Simulation summary

Within DFT (r2SCAN), Al_Si at the Si core of the basal-plane 90° Shockley partial dislocation in hexagonal carborundum (P6_3mc, no. 186) (4H polytype, Burgers vector 1/3⟨1-100⟩, line along ⟨11-20⟩, glide plane (0001), core structure: glide set, with the double-period reconstruction, one defect per 12.3 Å of line) (remark: this method missed its lab check in Si) is found to have a defect–dislocation binding energy at EF = EV + 0.48 eV, positive for attraction of 1.28 eV and a defect–dislocation binding energy at EF = EV + 2.4 eV, positive for attraction of 0.57 eV.